{"formula": "W2MoReS8", "sg": "P-6m2", "case": "under 0.5 GPa", "xc": "GFN1-xTB (tight binding)", "remark": "doubtful: it relaxed to a cell whose proportions differ from the given one's by over 8%", "average volume per atom [Å³ per atom]": 17}